DFT results

With r²SCAN, we obtain for LaAg2Zn3 (P6/mmm) an interband part of Im ε(ω) at a photon energy of 3 eV of 6.0 and an interband part of Im ε(ω) at a photon energy of 5 eV of 7.3.

Calculations on Ca5MgBr12 (C2/m, no. 12) with r2SCAN+rVV10 yield an electron effective mass m* of 1.20 m_e.

Calculations on Sr2Au4Ge3Si (P-4m2) with r²SCAN yield an EFG tensor eigenvalue V_zz for Sr of 1.33 ×10²¹ V/m², an electric field gradient asymmetry η at the strontium nucleus of 0.23, a Sr quadrupolar coupling magnitude of 9.80 MHz, a frequency of the uppermost Sr NQR line of 1.63 MHz, an EFG tensor eigenvalue V_zz for Si of -2.51 ×10²¹ V/m² and an electric field gradient asymmetry η at the silicon nucleus of 0.00.

With r²SCAN, we obtain for the Mössbauer hyperfine parameters of 119Sn in La2Au3ZnSn4 (P-4m2, no. 115) a site-averaged isomer shift δ_IS (CaSnO3 or SnO2 reference) of 1.89 mm/s.

Calculations on C6H14N8O10S (C2/c) with r2SCAN+rVV10 shifted to the HSE06 gap yield a RI at 589 nm (almost normal to the bc plane) of 1.57, an index of refraction for b-polarized light (589 nm) of 1.71 and a 589 nm refractive index for polarization 4° off the c-axis of 1.83.

Calculations on KLiPbO3 (P21/m) with r²SCAN yield a 3p orbital population per K atom (occupied states) of 6.0, a VBM-referenced center of mass of the occupied K 3p partial DOS of -11.77 eV, a 6s orbital population per Pb atom (occupied states) of 1.0, a VBM-referenced center of mass of the occupied Pb 6s partial DOS of -6.51 eV, a 6p orbital population per Pb atom (occupied states) of 0.9 and a VBM-referenced center of mass of the occupied Pb 6p partial DOS of -2.80 eV.

With r²SCAN, we obtain for PdSnP (P2_1/c, no. 14) an interband part of Im ε(ω) at a photon energy of 3 eV of 22 and an interband part of Im ε(ω) at a photon energy of 5 eV of 7.4.

With r²SCAN, we obtain for HfCo2Al5 (I4/mmm, no. 139) an elastic shear modulus of 101 GPa, a Young's modulus (Y) of 242 GPa, a Poisson's ratio of 0.20, a density ρ of 6.33 g/cm3, an incompressibility K of 137 GPa and an elastic anisotropy (universal index) of 0.19.